Simulation summary

According to r2SCAN, Sc₂HfTi₃N₆ (C2/m) has a calculated band gap with spin-orbit coupling of 0.00 eV.
At the r2SCAN level, Ni5Ir (P4/mmm) shows a calculated band gap with spin-orbit coupling of 0.00 eV.
At the r2SCAN level, Sr3IrIn (Pmmn) shows a calculated band gap with spin-orbit coupling of 0.00 eV.
According to r2SCAN, IrAgZn₄ (C2/m) has a calculated band gap with spin-orbit coupling of 0.00 eV.
At the r2SCAN level, Hf₄Ti₂Ge₃C₃ (C2/c) shows a calculated band gap with spin-orbit coupling of 0.00 eV.
At the r2SCAN level, Rh3Sn (P63/mmc) shows a calculated band gap with spin-orbit coupling of 0.00 eV.
At the r2SCAN level, BaAu3Si2 (C2/m) shows a calculated band gap with spin-orbit coupling of 0.00 eV.
At the r2SCAN level, Sr₂CaSn₂ (C2/m) shows a calculated band gap with spin-orbit coupling of 0.00 eV.